Computed values

V6AuGa [Pm-3, #200]; DFT (r2SCAN); ε2 at 3 eV excluding the intraband (Drude) term: 19; ε2 at 5 eV excluding the intraband (Drude) term: 8.5